First-principles data

r2SCAN gives the (101) surface of La6SnBi in P4/mmm (ending in 2 La over LaSn) a vacuum work function of 2.56 eV.
r2SCAN predicts that the (0001) surface of Ag2CrO2 in P-3m1 (ending in O over Cr) has a vacuum work function of 6.93 eV.
r2SCAN+rVV10 gives a ZnCr2Te4(111) slab in Fd-3m, No. 227 (terminated by Zn over 3 Te) a vacuum work function of 5.70 eV.
r2SCAN gives the (001) surface of LaCoAsN in P4/nmm (ending in As over 2 Co) a vacuum work function of 4.71 eV.
r2SCAN gives a Sc7Ge2Te2(001) slab in Imm2, No. 44 (terminated by Te over 2 Sc) a vacuum work function of 3.58 eV.
r2SCAN gives a Zr6FeTe2(21-30) slab in P-62m, No. 189 (terminated by Zr over Zr, Zr, Te, Fe, Zr, a half-occupied layer of Zr and Zr) a vacuum work function of 3.54 eV.
r2SCAN predicts that a B2 YAu(111) slab (terminated by Au over Y) has a vacuum work function of 3.50 eV.
r2SCAN gives a C14 YMg2(0001) slab (terminated by 3 Mg over Y) a vacuum work function of 3.84 eV.